Calculated properties

tetragonal rutile SnO2, Ir incorporated on the Sn sublattice, charge +2, spin 1/2, about D2h symmetry, nucleus: Sn with 6 O at 2.05 to 2.08 Å, 5.87 Å from the atom with the most spin, mean of 4 alike | PBEsol on HSE06 geometries (remark: the isotropic part lacks core polarization) | Fermi contact term of the ¹¹⁹Sn hyperfine interaction 1.26 MHz | axial component b of the tin-119 hyperfine tensor (A∥ = A_iso + 2b) -1.09 MHz